Formula	System	Method	Remark	Result
freestanding (101)-oriented tetragonal Hf$_{0.5}$Zr$_{0.5}$O$_{2}$ (P42/nmc) thin film with a thickness of 6 cation layers	indexed on a 3.6 × 3.6 × 5.2 Å cell, Hf and Zr in alternate planes, bare, doped with 1 Y for Hf and 1 interstitial H per 45 Å² cell, dopants in the outermost cation layer	LDA on r2SCAN+rVV10 geometries	not checked against measurements	E$_{sol}$ relative to bixbyite Y$_{2}$O$_{3}$ and H$_{2}$O (taken up) and monoclinic HfO$_{2}$ (given off) -2.108 eV per Y; change in vacuum-level offset upon doping (face nearer the dopants minus far face) -1.33 eV
free-standing ZrO$_{2}$ slab (parent phase: polar orthorhombic Pca21, orientation: (111), cation layers: 6)	polar axis c, with 1 × (OH⁻ added on the positive face and H⁺ added on the negative face), doped with 2 Y for Zr and 1 O vacancy per 46 Å² cell, dopants in the middle layers	r2SCAN+rVV10	not checked against measurements	solution energy relative to bixbyite Y$_{2}$O$_{3}$ and monoclinic ZrO$_{2}$ 0.237 eV per Y